| Formula | Space group | Method | Result |
|---|---|---|---|
| C11H10N4O3 | #2 | r2SCAN+rVV10 | m_h* at 12° from [110] 4.0 m0; m_h* at 2° from [1−1−1] 9.4 m0 |
| TaCoCuAl | #216 | r²SCAN | λ at the reflectance dip 410 nm; reflectance at the dip minimum 45 % |